a-Si3N4 (NH2 areal density = 4.3 nm⁻², NH areal density = 4.3 nm⁻²), etch step (*N)2(*NH)SiF + HF(g) + H2O(g) → (*N)2SiF2 + *NH2 + H2O(g) (HF breaking the Si-N back bond (to *NH), with H2O as the proton's relay), Si site with initial bond lengths Si-F 1.61 Å and Si-N 1.70, 1.78, 1.82 Å, breaking the 1.70 Å bond, 1.16 nm² cell by r2SCAN+rVV10 (remark: its edge-sharing tetrahedra may be unusually reactive; one patch of a glass that a learned potential made; one site of one small amorphous model; the surface is metastable, as it has a lower form) -> interatomic distance between the newly bonded Si and F atoms in the product 1.64 Å, interatomic distance between the newly bonded N and H atoms in the product 1.00 Å
Si(100)-(2×1), with one F on each dimer atom, etch step F(g) → F (on the site's neighbour Si), with the surface's Si-Si parted (the first reaction of F• near the Si-Si back bond of (*Ge)(*Si)(*SiF)SiF; Ge in place of one of the site's Si neighbours), 1.18 nm² cell by r2SCAN+rVV10 -> interatomic distance between the newly bonded Si and F atoms in the product 1.64 Å
amorphous Si2N2O surface bearing 1.7 NH2 groups, 3.4 OH groups and 3.4 NH groups per square nanometer, etch step (*NH)2(*O)Si(OH) + HF(g) + HF(g) → (*NH)2SiF(OH) + *OH + HF(g) (HF breaking the Si-O back bond, with a second HF as the proton's relay), central Si with r(Si–O) = 1.62, 1.66 Å and r(Si–N) = 1.70, 1.73 Å before reaction, scissile bond 1.66 Å, A_cell = 1.18 nm² by r2SCAN+rVV10 (remark: its edge-sharing tetrahedra may be unusually reactive; one patch of a glass that a learned potential made; one site of one small amorphous model; the surface is metastable, as it has a lower form) -> interatomic distance between the newly bonded Si and F atoms in the product 1.60 Å, interatomic distance between the newly bonded O and H atoms in the product 0.97 Å